DFT results

When the reaction Bi(OH)2(g) + e⁻ → Bi(OH)(g) + OH⁻(g) is calculated with PBE0-D3(BJ)//ωB97X-D3(BJ) (remark: not checked against measurements), the 0 K thermochemical threshold energy is 1.08 eV.

We ran CCSD(T)//ωB97X-D3(BJ) on the gas-phase dissociative electron attachment e⁻ + MoH6 → MoH5 + H⁻ (remark: not checked against measurements) and found that its 0 K thermochemical threshold energy is 1.90 eV.

When the gas-phase dissociative ionization e⁻ + AsHBr2 → AsBr2 + H⁺ + 2 e⁻ is calculated with B2GP-PLYP-D3(BJ)//ωB97X-D3(BJ) (remark: not checked against measurements), the 0 K thermochemical threshold energy is 16.23 eV.

We ran PBE0-D3(BJ)//ωB97X-D3(BJ) on the gas-phase dissociative electron attachment e⁻ + GaCl2(OiPr) → GaCl2 + OiPr⁻ (remark: not checked against measurements) and found that its 0 K thermochemical threshold energy is 1.90 eV.

When the gas-phase dissociative ionization e⁻ + SnCl3(OEt) → SnCl2(OEt) + Cl⁺ + 2 e⁻ is calculated with PBE0-D3(BJ)//ωB97X-D3(BJ) (remark: not checked against measurements), the 0 K thermochemical threshold energy is 16.48 eV.

When the PCl2 + F⁺ + 2e⁻ channel in the electron ionization of gas-phase PFCl2 is calculated with PBE0-D3(BJ)//ωB97X-D3(BJ) (remark: not checked against measurements), the 0 K thermochemical threshold energy is 22.25 eV.

When the gas-phase dissociative ionization e⁻ + WO2(OiPr)2 → WO2(OiPr)⁺ + OiPr + 2 e⁻ is calculated with PBE0-D3(BJ)//ωB97X-D3(BJ) (remark: not checked against measurements), the 0 K thermochemical threshold energy is 13.16 eV.

We ran CCSD(T)//ωB97X-D3(BJ) on the gas-phase dissociative ionization e⁻ + InH(NEt2) → InH⁺ + NEt2 + 2 e⁻ (remark: not checked against measurements) and found that its 0 K thermochemical threshold energy is 9.14 eV.

When the gas-phase dissociative electron attachment e⁻ + VMe2 → VMe⁻ + CH3 is calculated with PBE0-D3(BJ)//ωB97X-D3(BJ) (remark: not checked against measurements), the 0 K thermochemical threshold energy is 1.87 eV.

When the gas-phase DEA channel (ZnF2)2 + e⁻ → ZnF2⁻ + ZnF2 is calculated with ωB97M-V//ωB97X-D3(BJ) (remark: not checked against measurements), the 0 K thermochemical threshold energy is 0.40 eV.

When the gas-phase dissociative electron attachment e⁻ + Zn(SMe)2 → Zn(SMe)⁻ + SMe is calculated with PBE0-D3(BJ)//ωB97X-D3(BJ) (remark: not checked against measurements), the 0 K thermochemical threshold energy is 1.62 eV.

When the gas-phase dissociative electron attachment e⁻ + triaz → CH3CHNNNCH(CH3)2 + CH3⁻ (parent molecule: the neutral radical of the 1,3-diisopropyltriazenido ligand) is calculated with PBE0-D3(BJ)//ωB97X-D3(BJ) (remark: not checked against measurements), the 0 K thermochemical threshold energy is 1.47 eV.